Computed values

When Zr(CH3NCH2) adsorbed on the ZrAl3(110) surface, D0₂₃ structure, Al-terminated is calculated with rev-vdW-DF2, the shortest Zr–Al bond length between adsorbate and surface is 2.65 Å, the minimum Zr-Zr bond length between adsorbate and surface is 3.57 Å, the shortest C–Al bond length between adsorbate and surface is 2.21 Å, the shortest N–Al bond length between adsorbate and surface is 1.95 Å, the intra-adsorbate Zr–C bond length is 2.38 Å and the max. C-H bond length (adsorbate) is 1.11 Å.